At the r²SCAN level, ScHf3Cu2 (space group P4mm) shows a mean Bader charge (Sc) of 1.27 e, a mean Bader charge (Hf) of 0.50 e and a mean Bader charge (Cu) of -1.25 e.
According to r²SCAN+U, Ca2CoF6 (space group P21/c) has a mean Bader charge (Ca) of 1.70 e, a mean Bader charge (Co) of 1.51 e and a mean Bader charge (F) of -0.82 e.
According to r²SCAN+rVV10, RhIn6Bi2 (space group P-62m) has a mean Bader charge (Rh) of -1.00 e, a mean Bader charge (In) of 0.29 e and a mean Bader charge (Bi) of -0.37 e.
At the r²SCAN level, PrZnSbO (space group P4/nmm) shows a mean Bader charge (Pr) of 2.07 e, a mean Bader charge (Zn) of 0.36 e, a mean Bader charge (Sb) of -1.02 e and a mean Bader charge (O) of -1.41 e.